Calculated properties

formula & space group & system & method & remark & result \\
\hline
MgMoO4 & Cmcm, No. 63 & n-type conduction & r2SCAN + spin-orbit coupling & The electrons are so heavy that they may hop rather than move in bands, which the calculation assumes & Seebeck coefficient α for a doping density of 1e+18/cm³ at 600 K -870 μV/K; Seebeck coefficient α for a doping density of 1e+19/cm³ at 600 K -672 μV/K; Seebeck coefficient α for a doping density of 1e+20/cm³ at 600 K -473 μV/K; Seebeck coefficient α for a doping density of 1e+21/cm³ at 600 K -273 μV/K \\
Pb6S5 & C2/m, No. 12 & n-type conduction & r2SCAN + spin-orbit coupling & The undoped crystal's own electrons and holes change the coefficient by 10 μV/K or more up to 10²¹ per cm³ at 300 K, up to 10²¹ at 600 K and up to 10²¹ at 900 K, and the second set's often at heavier doping and lower temperature too. Those values hang on the overlap, and on giving electrons and holes the same relaxation time. r2SCAN can close a real gap. HSE06 gives these bands no gap & Seebeck coefficient α for a doping density of 1e+18/cm³ at 600 K -14 μV/K; Seebeck coefficient α for a doping density of 1e+19/cm³ at 600 K -15 μV/K; Seebeck coefficient α for a doping density of 1e+20/cm³ at 600 K -28 μV/K; Seebeck coefficient α for a doping density of 1e+21/cm³ at 600 K -58 μV/K \\
La2ZrO5 & Pnma, No. 62 & n-type conduction & HSE06 + spin-orbit coupling & - & Seebeck coefficient α for a doping density of 1e+18/cm³ at 600 K -720 μV/K; Seebeck coefficient α for a doping density of 1e+19/cm³ at 600 K -522 μV/K; Seebeck coefficient α for a doping density of 1e+20/cm³ at 600 K -325 μV/K; Seebeck coefficient α for a doping density of 1e+21/cm³ at 600 K -134 μV/K \\
BaCaGeS4 & P21/m, No. 11 & n-type conduction & HSE06 + spin-orbit coupling & - & Seebeck coefficient α for a doping density of 1e+18/cm³ at 600 K -600 μV/K; Seebeck coefficient α for a doping density of 1e+19/cm³ at 600 K -404 μV/K; Seebeck coefficient α for a doping density of 1e+20/cm³ at 600 K -225 μV/K; Seebeck coefficient α for a doping density of 1e+21/cm³ at 600 K -100 μV/K \\
YAuO3 & Pbcm & holes & HSE06 + spin-orbit coupling & - & Seebeck coefficient α for a doping density of 1e+18/cm³ at 600 K 772 μV/K; Seebeck coefficient α for a doping density of 1e+19/cm³ at 600 K 574 μV/K; Seebeck coefficient α for a doping density of 1e+20/cm³ at 600 K 376 μV/K; Seebeck coefficient α for a doping density of 1e+21/cm³ at 600 K 183 μV/K \\
elpasolite Rb2NaAlF6 & Fm-3m, No. 225 & p-type conduction & r2SCAN + spin-orbit coupling & The holes are so heavy that they may hop rather than move in bands, which the calculation assumes & Seebeck coefficient α for a doping density of 1e+18/cm³ at 600 K 886 μV/K; Seebeck coefficient α for a doping density of 1e+19/cm³ at 600 K 687 μV/K; Seebeck coefficient α for a doping density of 1e+20/cm³ at 600 K 489 μV/K; Seebeck coefficient α for a doping density of 1e+21/cm³ at 600 K 290 μV/K \\
Sr3ZnPtO6 & R-3c, No. 167 & n-type conduction & HSE06 + spin-orbit coupling & - & Seebeck coefficient α for a doping density of 1e+18/cm³ at 600 K -834 μV/K; Seebeck coefficient α for a doping density of 1e+19/cm³ at 600 K -636 μV/K; Seebeck coefficient α for a doping density of 1e+20/cm³ at 600 K -440 μV/K; Seebeck coefficient α for a doping density of 1e+21/cm³ at 600 K -255 μV/K \\
Ba2CaUO6 & P21/c & holes & HSE06 + spin-orbit coupling & - & Seebeck coefficient α for a doping density of 1e+18/cm³ at 600 K 788 μV/K; Seebeck coefficient α for a doping density of 1e+19/cm³ at 600 K 590 μV/K; Seebeck coefficient α for a doping density of 1e+20/cm³ at 600 K 391 μV/K; Seebeck coefficient α for a doping density of 1e+21/cm³ at 600 K 189 μV/K \\
Ba2Ti3O8 & C2/m, No. 12 & n-type conduction & r2SCAN + spin-orbit coupling & - & Seebeck coefficient α for a doping density of 1e+18/cm³ at 600 K -778 μV/K; Seebeck coefficient α for a doping density of 1e+19/cm³ at 600 K -579 μV/K; Seebeck coefficient α for a doping density of 1e+20/cm³ at 600 K -381 μV/K; Seebeck coefficient α for a doping density of 1e+21/cm³ at 600 K -188 μV/K \\
α-PbO2-type SnO2 & Pbcn & electrons & HSE06 + spin-orbit coupling & - & Seebeck coefficient α for a doping density of 1e+18/cm³ at 600 K -390 μV/K; Seebeck coefficient α for a doping density of 1e+19/cm³ at 600 K -200 μV/K; Seebeck coefficient α for a doping density of 1e+20/cm³ at 600 K -63 μV/K \\
Au2HfTe3 & C2/m, No. 12 & p-type conduction & HSE06 + spin-orbit coupling & - & Seebeck coefficient α for a doping density of 1e+18/cm³ at 600 K 585 μV/K; Seebeck coefficient α for a doping density of 1e+19/cm³ at 600 K 411 μV/K; Seebeck coefficient α for a doping density of 1e+20/cm³ at 600 K 224 μV/K; Seebeck coefficient α for a doping density of 1e+21/cm³ at 600 K 77 μV/K \\
orthorhombic SnF2 & - & p-type conduction & HSE06 + spin-orbit coupling & - & Seebeck coefficient α for a doping density of 1e+18/cm³ at 600 K 620 μV/K; Seebeck coefficient α for a doping density of 1e+19/cm³ at 600 K 422 μV/K; Seebeck coefficient α for a doping density of 1e+20/cm³ at 600 K 231 μV/K; Seebeck coefficient α for a doping density of 1e+21/cm³ at 600 K 80 μV/K \\
LuIr3B2 & P6/mmm, No. 191 & p-type conduction & r2SCAN + spin-orbit coupling & The undoped crystal's own electrons and holes change the coefficient by 10 μV/K or more up to 10²¹ per cm³ at 300 K, up to 10²¹ at 600 K and up to 10²¹ at 900 K, and the second set's often at heavier doping and lower temperature too. Those values, of which some even have their sign reversed, hang on the overlap, and on giving electrons and holes the same relaxation time. r2SCAN can close a real gap & Seebeck coefficient α for a doping density of 1e+18/cm³ at 600 K -21 μV/K; Seebeck coefficient α for a doping density of 1e+19/cm³ at 600 K -21 μV/K; Seebeck coefficient α for a doping density of 1e+20/cm³ at 600 K -21 μV/K; Seebeck coefficient α for a doping density of 1e+21/cm³ at 600 K -20 μV/K \\
Ba(BF4)F & Pmn21, No. 31 & n-type conduction & HSE06 + spin-orbit coupling & - & Seebeck coefficient α for a doping density of 1e+18/cm³ at 600 K -515 μV/K; Seebeck coefficient α for a doping density of 1e+19/cm³ at 600 K -318 μV/K; Seebeck coefficient α for a doping density of 1e+20/cm³ at 600 K -140 μV/K; Seebeck coefficient α for a doping density of 1e+21/cm³ at 600 K -47 μV/K \\
Ba2CaBi2 & Cmc21 & holes & r2SCAN + spin-orbit coupling & The undoped crystal's own electrons and holes change the coefficient by 10 μV/K or more up to 10¹⁸ per cm³ at 900 K, and the second set's often at heavier doping and lower temperature too. Those values hang on the gap, and on giving electrons and holes the same relaxation time. r2SCAN usually makes a gap too narrow. HSE06 gives these bands a gap of 0.95 eV & Seebeck coefficient α for a doping density of 1e+18/cm³ at 600 K 580 μV/K; Seebeck coefficient α for a doping density of 1e+19/cm³ at 600 K 384 μV/K; Seebeck coefficient α for a doping density of 1e+20/cm³ at 600 K 197 μV/K; Seebeck coefficient α for a doping density of 1e+21/cm³ at 600 K 60 μV/K \\
BaSr3Bi4O12 & P1, No. 1 & n-type conduction & HSE06 + spin-orbit coupling & - & Seebeck coefficient α for a doping density of 1e+18/cm³ at 600 K -471 μV/K; Seebeck coefficient α for a doping density of 1e+19/cm³ at 600 K -279 μV/K; Seebeck coefficient α for a doping density of 1e+20/cm³ at 600 K -136 μV/K; Seebeck coefficient α for a doping density of 1e+21/cm³ at 600 K -59 μV/K \\